NbCo47Ga16 (#42) by DFT-r2SCAN → E_form -0.1 eV atom⁻¹
Ni4Cu4Zn (I4/mmm) by DFT-r2SCAN → volume per atom 11 Å³/atom
MgMo3S4 (#2) by DFT-HSE06 → calculated band gap E_g 1.9 eV
SrNiZn (#62) by DFT-r2SCAN → bulk modulus B 52 GPa
CuAs (P63/mmc) by DFT-r2SCAN → magnetic moment per atom 0.0 Bohr magnetons per atom
Mg2GeSe4 (#121) by r²SCAN+rVV10 → volume per atom 27 Å³/atom
AlS (#160) by DFT-HSE06 → calculated band gap E_g 2.2 eV
CaAgZn(11-2) slab (#12) by DFT-r2SCAN → surface energy σ 0.8 J/m2
PtICl (P-1) by r²SCAN+rVV10 → bulk modulus B 16 GPa
Ca3TeO6 (#14) by QSGW with the vertex → E_g (QSGW with vertex corrections) 7.49 eV, smallest direct gap in vertex-corrected quasiparticle self-consistent GW 7.81 eV
Na2Ga2S3 (#12) by r²SCAN+rVV10 → volume per atom 21 Å³/atom
CaBi4O9(010) slab (#13) by DFT-r2SCAN → surface energy σ 0.6 J/m2
Cs2HgIBr3 (#11) by HSEsol → E_form -1.3 eV atom⁻¹
high-pressure monoclinic NbS3 by r²SCAN+D4 → exfoliation energy (E_exf) 19.1 meV/Å^2, exfoliation energy excluding the vdW contribution 5.54 meV/Å^2
Fe4Ni15Sn (#123) by DFT-r2SCAN → mean formation energy of a set of vacancies 0.54 eV
Ti2Pd9Pb (#123) by DFT-r2SCAN → magnetic moment per atom 0.0 Bohr magnetons per atom
MoRh18Zn10B8 (#127) by DFT-r2SCAN → E_form -0.4 eV atom⁻¹
FeWN2 (P63/mmc), (10-13) surface by the study of a molecule's splitting in DFT (r²SCAN, on a path from the gas that only a learned potential relaxed) (remark: on (10−13)) → r2SCAN activation energy for H2 dissociation from the gas phase 0 eV
Pd6PbBi (#123) by DFT-r2SCAN → G 42 GPa, Young's modulus 115 GPa
MgCl2·H2O (#62) by DFT-HSE06 → calculated band gap E_g 7.1 eV
Bi2O2Te (#139), S interstitial (S_{i}) by the study of a defect (r²SCAN, against HSE06's band edges) → defect formation energy for a midgap Fermi level, minimized over the allowed atomic chemical potentials 2.02 eV, formation energy of the interstitial with the Fermi level at midgap, referenced to the pure element 1.21 eV
La4PtCu3 (#6) by DFT-r2SCAN → spin polarization of the current (negative for minority spin) 0.00 %, lowest plasma frequency ω_p along any direction 2.65 eV, plasma frequency maximized over polarization directions 2.99 eV, resistivity scaling figure of merit ρ_0 × λ 19.3 10⁻¹⁶ Ω m², ρ_0λ along the optimal transport axis 16.5 10⁻¹⁶ Ω m², resistivity × electron MFP, worst axis 24.5 10⁻¹⁶ Ω m²
HfSnO4 (#13) by DFT-r2SCAN → self-trapping energy E_ST of a hole 0.70 eV, STH level depth 1.89 eV, depth of the small hole polaron state localised on oxygen 1.89 eV
Fe4AlSi3 (R3), elements: metals by DFT-r2SCAN → formation energy of the most stable exchange antisite pair 0.16 eV
Nd5Ni2Sb (I4/mcm), (102) surface, no spin by DFT-r2SCAN → surface energy σ 0.9 J/m2
Er2PCl2 (#164) by r²SCAN+D4 → density 5.99 g cm⁻³, energy relative to competing phases -57 meV/atom, electronic density of states at the Fermi level N(E_F) 0.22 per eV per atom
Sr2Ag6In (Cmcm) by DFT-r2SCAN → magnetic moment per atom 0.0 Bohr magnetons per atom
CaScSb (I4/mmm) by DFT-PBEsol → magnetic moment per atom 0.2 Bohr magnetons per atom
BiMnVO5 (#2) by a learned potential, on slabs that it relaxed and DFT didn't → average surface energy of the equilibrium crystal shape from slabs relaxed with a machine-learned potential rather than DFT 0.67 J/m2, area fraction of the dominant facet family in the Wulff shape (MLIP-relaxed slabs, no DFT relaxation) 20 %, flatness of the equilibrium crystal shape from slabs relaxed with a machine-learning potential rather than DFT 1.15, Wulff shape elongation (MLIP-relaxed slabs, no DFT relaxation) 1.07, Wulff shape sphericity (MLIP-relaxed slabs, no DFT relaxation) 0.91
LiHgAsO4 (Pnma) by DFT-r2SCAN → E_form -1.3 eV atom⁻¹
TiNiSi-type LaPtSn (Pnma) by DFT-PBEsol → bulk modulus B 104 GPa
CuCd2GaTe4 (Pmn21) by r²SCAN+rVV10 → E_form -0.4 eV atom⁻¹